First-principles data

## BaCa2Au2(010) slab (Cmc2_1, No. 36), film 14.6 angstroms in thickness
PBEsol results
remark: doubtful
density of states within about 0.2 eV of the Fermi level: 0.746 states/eV per atom

## Pt2AuSn4 (R-3m)
PBEsol results
density of states within about 0.2 eV of the Fermi level: 0.321 states/eV per atom
shear modulus (Hill average): 28.94 GPa
Young's modulus (Hill average): 79.74 GPa
elastic constant C11: 145.5 GPa
elastic constant C12: 96.48 GPa
elastic constant C13: 73.35 GPa

## Co2NiCu(11-20) slab (P3m1, No. 156), film 7.4 angstroms in thickness
r2SCAN results
density of states within about 0.2 eV of the Fermi level: 0.756 states/eV per atom
largest spin moment on one atom: 2.119 μB

## Ca2Pd2Bi, (100)-oriented slab, thickness ≈ 8 Å, indices referred to the ordered cell, Ba substituted for the outermost Ca
HSE06 results
remark: doubtful
density of states within about 0.2 eV of the Fermi level: 0.291 states/eV per atom

## LaFe2Si(11-20) slab (R-3m, No. 166), film 4.0 angstroms in thickness
r2SCAN results
density of states within about 0.2 eV of the Fermi level: 0.709 states/eV per atom
spin polarisation near the Fermi level: -42.75 %
largest spin moment on one atom: 2.728 μB

## Mg3Y3Pd2Au(10-10) slab (P-62m, No. 189), film 12.9 angstroms in thickness
r2SCAN results
density of states within about 0.2 eV of the Fermi level: 0.836 states/eV per atom

## CaLaNiCu(110) slab (Amm2, No. 38), film 4.3 angstroms in thickness
r2SCAN results
density of states within about 0.2 eV of the Fermi level: 0.926 states/eV per atom

## LuAuSi (P-6m2, No. 187)
BEEF-vdW results
density of states within about 0.2 eV of the Fermi level: 0.249 states/eV per atom

## CoCrP2(010) slab (P2_1/m, No. 11), film 9.2 angstroms in thickness
PBEsol results
density of states within about 0.2 eV of the Fermi level: 0.807 states/eV per atom
spin polarisation near the Fermi level: 2.61 %
largest spin moment on one atom: 1.323 μB

## Hf2CSb (R-3m), (11-20) surface, 5.1 Å film
PBEsol results
density of states within about 0.2 eV of the Fermi level: 0.842 states/eV per atom

## V5RhPt4(101) slab (P4/mmm, No. 123), film 10.6 angstroms in thickness
SOGGA results
density of states within about 0.2 eV of the Fermi level: 1.050 states/eV per atom

## CoPt4Cu5 (P-1), (100) surface, 8.5 Å film
r2SCAN results
density of states within about 0.2 eV of the Fermi level: 0.548 states/eV per atom
spin polarisation near the Fermi level: -20.44 %
largest spin moment on one atom: 2.273 μB

## YbNi4P2(001) slab (P4_2/mnm, No. 136), film 5.3 angstroms in thickness
HSE06 results
density of states within about 0.2 eV of the Fermi level: 0.593 states/eV per atom

## Nb2MoGa2 (P4/mbm), (100) surface, 13.5 Å film
HISS results
density of states within about 0.2 eV of the Fermi level: 0.408 states/eV per atom

## RhPt (I41/amd)
OFR2 results
density of states within about 0.2 eV of the Fermi level: 1.714 states/eV per atom
mean Fermi velocity: 3.750 10⁵ m/s

## V5Ga3(100) slab (I-4m2, No. 119), film 7.3 angstroms in thickness
PBEsol results
density of states within about 0.2 eV of the Fermi level: 0.953 states/eV per atom